An O atom (bonded to 2 In and 1 Zn; 2.79 Å from the defect) at an O vacancy (charge +2; the missing O was bonded to 3 In; nearest metals In at 2.1 Å, In at 2.2 Å, In at 2.3 Å, In at 3.2 Å and In at 3.3 Å) in a-InGaZnO (In:Ga:Zn = 3:1:1) was studied in HSE06 on r2SCAN geometries (remark: such values missed their lab check; a learned potential made the glass), where its ¹⁷O QCC (C_Q) equals -5.55 MHz.

An O atom (bonded to 4 In; 3.51 Å from the defect) at interstitial H (charge -1; as a hydroxyl; nearest metals In at 2.7 Å, In at 2.9 Å, In at 2.9 Å, In at 3.0 Å and In at 3.2 Å) in am-In$_2$O$_3$ was studied in LAK on r2SCAN geometries (remark: such values missed their lab check; a learned potential made the glass; the structure isn't a minimum in HSE06; it may ionize in a larger cell; metals trap two of the electrons, and in HSE06 such forms are almost never as stable as charge +1; includes a lasting rearrangement of the glass), where its ¹⁷O QCC (C_Q) equals 1.12 MHz.

An O atom (bonded to 2 In and 1 Ga at 1.87 to 2.20 Å) in amorphous In-Ga-Zn oxide (In:Ga:Zn = 2:3:1) (defect-free, quenched sample 1) was studied in r2SCAN (remark: such values missed their lab check; a learned potential made the glass), where its ¹⁷O QCC (C_Q) equals 5.31 MHz and its electric field gradient asymmetry parameter equals 0.29.

An O atom (bonded to 1 In and 2 Ga; 2.98 Å from the defect) at an O vacancy (charge +2; the missing O was bonded to 1 In and 2 Ga; nearest metals Ga at 2.1 Å, In at 2.3 Å, Ga at 2.8 Å, In at 3.4 Å and Ga at 3.4 Å) in In-Ga-O in the amorphous phase (In:Ga at. ratio 3:1) was studied in r2SCAN (remark: such values missed their lab check; a learned potential made the glass; includes a lasting rearrangement of the glass), where its ¹⁷O QCC (C_Q) equals 3.44 MHz and its electric field gradient asymmetry parameter equals 0.70.

Within r2SCAN, an O atom (bonded to 1 In, 1 Ga and 1 Zn at 1.83 to 2.05 Å) in amorphous In-Ga-Zn oxide (In:Ga:Zn = 2:1:3) (defect-free, quenched sample 2) (remark: such values missed their lab check; a learned potential made the glass; the sign means little, as η is near 1) is found to have a ¹⁷O QCC (C_Q) of 4.39 MHz and an electric field gradient asymmetry parameter of 0.94.

An O atom (bonded to 2 In and 1 Ga; 3.93 Å from the defect) at interstitial H (charge +1; as a hydroxyl; nearest metals Ga at 2.3 Å, Ga at 2.4 Å, Ga at 2.6 Å, Zn at 2.7 Å and In at 2.7 Å) in a-InGaZnO (In:Ga:Zn = 2:2:1) was studied in HSE06 on r2SCAN geometries (remark: such values missed their lab check; a learned potential made the glass), where its ¹⁷O QCC (C_Q) equals 5.84 MHz.

An O atom (bonded to 2 Ga and 1 Zn; 2.76 Å from the defect) at interstitial H (charge -1; as H on metal; nearest metals Zn at 1.7 Å, Zn at 1.7 Å, Ga at 2.5 Å, Zn at 3.0 Å and Ga at 3.2 Å) in a-InGaZnO (In:Ga:Zn = 1:1:2) was studied in HSE06 on r2SCAN geometries (remark: such values missed their lab check; a learned potential made the glass; usually not the lowest form at this charge), where its ¹⁷O QCC (C_Q) equals 5.17 MHz.

An O atom (bonded to 2 In and 1 Ga; 3.28 Å from the defect) at an O vacancy holding two H (charge 0; as two H on metals; the missing O was bonded to 2 Ga and 1 Zn; nearest metals Zn at 1.8 Å, Ga at 2.0 Å, Ga at 2.2 Å, In at 3.6 Å and Zn at 3.7 Å) in amorphous InGaZnO$_4$ generated with a cooling rate of 270 K/ps was studied in r2SCAN (remark: such values missed their lab check; a learned potential made the glass; includes a lasting rearrangement of the glass), where its ¹⁷O QCC (C_Q) equals 4.01 MHz and its electric field gradient asymmetry parameter equals 0.23.

An O atom (bonded to 1 In and 2 Zn; 2.86 Å from the defect) at an O vacancy holding two H (charge 0; as two H on metals; the missing O was bonded to 3 In; nearest metals In at 2.0 Å, In at 2.2 Å, In at 2.3 Å, Ga at 3.0 Å and Zn at 3.1 Å) in a-InGaZnO (In:Ga:Zn = 4:2:3) was studied in r2SCAN (remark: such values missed their lab check; a learned potential made the glass), where its ¹⁷O QCC (C_Q) equals 4.40 MHz and its electric field gradient asymmetry parameter equals 0.48.

An O atom (bonded to 3 Ga at 1.83 to 2.05 Å) (the higher in coupling of 2 such) in In-Ga-O in the amorphous phase (In:Ga at. ratio 1:1) (defect-free, quenched sample 3) was studied in LAK on r2SCAN geometries (remark: such values missed their lab check; a learned potential made the glass), where its ¹⁷O QCC (C_Q) equals 4.63 MHz.

An O atom (bonded to 3 In and 1 Zn; 3.10 Å from the defect) at an O vacancy holding one H (charge +1; as H on metal; the missing O was bonded to 2 In, 1 Ga and 1 Zn; nearest metals In at 2.0 Å, In at 2.2 Å, Ga at 2.3 Å, Zn at 2.9 Å and Ga at 3.3 Å) in a-InGaZnO (In:Ga:Zn = 3:1:2) was studied in LAK on r2SCAN geometries (remark: such values missed their lab check; a learned potential made the glass), where its ¹⁷O QCC (C_Q) equals 2.36 MHz.

An O atom (bonded to 3 Ga; 2.33 Å from the defect) at interstitial H (charge +1; as a hydroxyl; nearest metals Ga at 2.4 Å, Ga at 2.4 Å, Ga at 2.9 Å, Ga at 3.1 Å and Ga at 3.7 Å) in Ga-Zn-O in the amorphous phase (Ga:Zn at. ratio 1:1) was studied in LAK on r2SCAN geometries (remark: such values missed their lab check; a learned potential made the glass), where its ¹⁷O QCC (C_Q) equals 4.61 MHz.

Within r2SCAN, an O atom (bonded to 3 Ga at 1.80 to 1.91 Å) in am-Ga$_2$O$_3$ (defect-free, quenched sample 4) (remark: such values missed their lab check; a learned potential made the glass) is found to have a ¹⁷O QCC (C_Q) of 5.13 MHz and an electric field gradient asymmetry parameter of 0.43.

Within r2SCAN, an O atom (bonded to 1 In and 3 Zn at 1.88 to 2.08 Å) in In-Zn-O in the amorphous phase (In:Zn at. ratio 1:2) (defect-free, quenched sample 2) (remark: such values missed their lab check; a learned potential made the glass) is found to have a ¹⁷O QCC (C_Q) of -3.34 MHz and an electric field gradient asymmetry parameter of 0.31.

An O atom (bonded to 1 In, 1 Ga and 1 Zn at 1.82 to 2.09 Å) in a-InGaZnO (In:Ga:Zn = 1:3:6) (defect-free, quenched sample 4) was studied in r2SCAN (remark: such values missed their lab check; a learned potential made the glass), where its ¹⁷O QCC (C_Q) equals 4.86 MHz and its electric field gradient asymmetry parameter equals 0.48.

An O atom (bonded to 2 In and 1 Ga; 3.09 Å from the defect) at an O vacancy (charge 0; the missing O was bonded to 2 In, 1 Ga and 1 Zn; nearest metals Zn at 1.7 Å, Ga at 1.7 Å, In at 2.6 Å, In at 3.0 Å and In at 3.7 Å) in amorphous In-Ga-Zn oxide (In:Ga:Zn = 3:2:1) was studied in r2SCAN (remark: such values missed their lab check; a learned potential made the glass), where its ¹⁷O QCC (C_Q) equals 5.31 MHz and its electric field gradient asymmetry parameter equals 0.56.

An O atom (bonded to 1 In, 1 Ga and 2 Zn; 3.27 Å from the defect) at an O vacancy holding one H (charge -1; as H on metal; the missing O was bonded to 1 Ga and 2 Zn; nearest metals Zn at 1.6 Å, Zn at 1.7 Å, Zn at 2.1 Å, Zn at 2.2 Å and Zn at 3.3 Å) in a-InGaZnO (In:Ga:Zn = 1:1:4) was studied in LAK on r2SCAN geometries (remark: such values missed their lab check; a learned potential made the glass; it may ionize in a larger cell; metals trap two of the electrons, and in HSE06 such forms are almost never as stable as charge +1; includes a lasting rearrangement of the glass; the sign means little, as η is near 1), where its ¹⁷O QCC (C_Q) equals -3.08 MHz.

Within LAK on r2SCAN geometries, an O atom (bonded to 3 In and 1 Zn; 3.84 Å from the defect) at an O vacancy holding one H (charge -1; as H on metal; the missing O was bonded to 1 In, 1 Ga and 2 Zn; nearest metals Zn at 1.9 Å, Ga at 1.9 Å, In at 2.2 Å, Zn at 2.3 Å and Zn at 3.4 Å) in a-InGaZnO (In:Ga:Zn = 5:1:6) (remark: such values missed their lab check; a learned potential made the glass; it may ionize in a larger cell; metals trap two of the electrons, and in HSE06 such forms are almost never as stable as charge +1) is found to have a ¹⁷O QCC (C_Q) of -3.28 MHz.

An O atom (bonded to 2 In and 1 Ga; 3.33 Å from the defect) at an O vacancy (charge +2; the missing O was bonded to 2 In and 2 Ga; nearest metals Ga at 2.2 Å, In at 2.3 Å, In at 2.5 Å, Ga at 2.8 Å and Zn at 3.3 Å) in amorphous In-Ga-Zn oxide (In:Ga:Zn = 4:1:1) was studied in HSE06 on r2SCAN geometries (remark: such values missed their lab check; a learned potential made the glass; includes a lasting rearrangement of the glass), where its ¹⁷O QCC (C_Q) equals 4.27 MHz.

Within HSE06 on r2SCAN geometries, an O atom (bonded to 2 In and 2 Zn; 3.97 Å from the defect) at interstitial H (charge -1; as a hydroxyl; nearest metals Zn at 2.4 Å, In at 2.6 Å, Zn at 2.6 Å, In at 2.7 Å and Zn at 2.9 Å) in amorphous In-Ga-Zn oxide (In:Ga:Zn = 5:1:3) (remark: such values missed their lab check; a learned potential made the glass; it may ionize in a larger cell; metals trap two of the electrons, and in HSE06 such forms are almost never as stable as charge +1; includes a lasting rearrangement of the glass) is found to have a ¹⁷O QCC (C_Q) of 1.76 MHz.

Within r2SCAN, an O atom (bonded to 2 In, 1 Ga and 1 Zn; 3.28 Å from the defect) at an O vacancy (charge +2; the missing O was bonded to 2 In, 1 Ga and 1 Zn; nearest metals Zn at 2.2 Å, Ga at 2.4 Å, In at 2.4 Å, In at 2.6 Å and Zn at 3.5 Å) in a-InGaZnO (In:Ga:Zn = 2:1:1) (remark: such values missed their lab check; a learned potential made the glass) is found to have a ¹⁷O QCC (C_Q) of 4.21 MHz and an electric field gradient asymmetry parameter of 0.43.

An O atom (bonded to 1 In and 2 Ga at 1.87 to 2.11 Å) in a-InGaZnO (In:Ga:Zn = 1:2:1) (defect-free, quenched sample 4) was studied in r2SCAN with semicore states (remark: such values missed their lab check; a learned potential made the glass), where its ¹⁷O QCC (C_Q) equals 6.73 MHz.

Within HSE06 on r2SCAN geometries, an O atom (bonded to 3 Zn; 3.28 Å from the defect) at interstitial H (charge -1; as H on metal; nearest metals Zn at 1.7 Å, Zn at 1.7 Å, Zn at 2.8 Å, Ga at 2.8 Å and Zn at 3.1 Å) in Ga-Zn-O in the amorphous phase (Ga:Zn at. ratio 1:2) (remark: such values missed their lab check; a learned potential made the glass; usually not the lowest form at this charge) is found to have a ¹⁷O QCC (C_Q) of 3.84 MHz.